First-principles data

r²SCAN predicts that WNbCSi (space group Pmm2) has an energy of formation of -0.06 eV per atom. PET-OMAD-S+D3(BJ) (machine-learned potential) gives ordered InSe$_{0.5}$S$_{0.5}$ (space group R3m) a bulk modulus of 35 GPa.